crystal	space group	system	theory	remark	highest phonon wavenumber at q = 0 (without LO–TO splitting) [cm-1]
Nb$_{2}$B	R$\bar{3}$m	lattice fixed to that of Zr$_{2}$B	DFT (PBEsol)	without LO-TO splitting	676
Ni$_{3}$Zn	Pm$\bar{3}$m	-	DFT (PBEsol)	without LO-TO splitting	285
NbNi	P4/mmm	on the lattice of VNi	SOGGA11	without LO-TO splitting	279
MnFe$_{2}$Zn$_{4}$	R$\bar{3}$m	-	DFT (PBEsol)	without LO-TO splitting	255
NaRa$_{2}$O$_{6}$Br	Fm$\bar{3}$m	-	N12-SX	without LO-TO splitting	667
Be$_{2}$Zn$_{3}$Se$_{4}$Te	R3m	-	hybrid DFT (HSE06)	without LO-TO splitting	544
Ti2N	P-3m1	+2.4% shear strain between [11-20] and [1-100]	DFT (PBEsol)	without LO-TO splitting	614
SrZnAl$_{2}$O$_{5}$	C2	-	SevenNet-0+D3(BJ) (machine-learned potential)	without LO-TO splitting	884